crystal, space group, system, functional, volume [Å³ per atom]
TiMoGeSi3, C2, -0.75% biaxial strain in the (001) plane, PET-MAD-S 1.6 (machine-learned potential), 13.8